{"formula": "cubic Y₃CuN", "sg": "Pm-3m", "xc": "DFT-PBEsol", "N(E) within ~0.2 eV of EF [states/eV per atom]": 1.258, "GH [GPa]": 41.17, "polycrystalline Young's modulus (Hill) [GPa]": 107.2, "C11 [GPa]": 145.1, "C12 [GPa]": 62.30, "C44 [GPa]": 41.02}
{"formula": "rhombohedral AuPt", "sg": "R-3m", "xc": "DFT-r2SCAN", "formation energy from the elements [eV per atom]": 0.02}
{"formula": "CaZnAsI", "sg": "R-3m", "xc": "DFT (LDA)", "effective mass of electrons [m₀]": 0.12}
{"formula": "orthorhombic SrMg₃O₄", "sg": "Cmmm", "xc": "DFT-PBEsol", "formation energy from the elements [eV per atom]": -2.62}
{"formula": "Ta3NbW4", "sg": "Cmmm", "xc": "DFT (LDA)", "N(E) within ~0.2 eV of EF [states/eV per atom]": 0.750}
{"formula": "C15 Co₂La", "sg": "Fd-3m", "xc": "SevenNet-0 (machine-learned potential)", "lowest zone-centre optic mode frequency (negative when imaginary) [cm^-1]": 78.55}
{"formula": "rhombohedral ZnSnSbBi", "sg": "R3m", "xc": "DFT-r2SCAN", "formation energy from the elements [eV per atom]": 0.02}
{"formula": "Mo4N3", "sg": "I4/mmm", "xc": "r2SCAN+SOC", "formation energy from the elements [eV per atom]": -0.24}
{"formula": "rhombohedral GaHg₃La₄", "sg": "R-3m", "xc": "DFT-PBEsol", "atomic volume [Å³ per atom]": 27.7}
{"formula": "tetragonal ZnLiSbO₄", "sg": "I-4", "xc": "r2SCAN+rVV10", "remark": "doubtful", "reciprocal of the direction-averaged inverse hole effective mass [m₀]": 1.314}
{"formula": "tetragonal InBSb₂", "sg": "P-4m2", "case": "+2% uniaxial strain along [100]", "xc": "DFT-PBEsol", "N(E) within ~0.2 eV of EF [states/eV per atom]": 0.151, "strain energy [meV atom⁻¹]": 1.471, "σ (uniaxial, tension positive) [GPa]": 0.997}
{"formula": "tetragonal ordered AlSb₀.₅As₀.₅", "sg": "P-4m2", "xc": "revTPSS", "E_mix (ref. AlAs and AlSb, both F-43m) [meV atom⁻¹]": 35.37}
{"formula": "BaLuAgSe3", "sg": "Cmcm", "xc": "GAM", "atomic volume [Å³ per atom]": 28.8}
{"formula": "orthorhombic titanium trisulfide (TiS₃)", "sg": "Cmcm", "case": "+0.75% biaxial strain in the (010) plane", "xc": "GFN1-xTB (tight binding)", "remark": "doubtful: it relaxed to a cell whose proportions differ from the given one's by over 8%", "strain energy [meV atom⁻¹]": 0.926, "average in-plane stress (tensile positive) [GPa]": 1.212}
{"formula": "CaRh3Ga2", "sg": "P6/mmm", "xc": "r2SCAN+SOC", "calculated Eg [eV]": 0.00}
{"formula": "tetragonal NiPtCo₂", "sg": "I4/mmm", "case": "-2% biaxial strain in the (100) plane", "xc": "AM05", "N(E) within ~0.2 eV of EF [states/eV per atom]": 1.193, "avg. Fermi velocity vF [10⁵ m/s]": 2.839, "spin polarization ratio near the Fermi energy [%]": -72.20, "maximum atom-resolved spin moment [μB]": 1.764}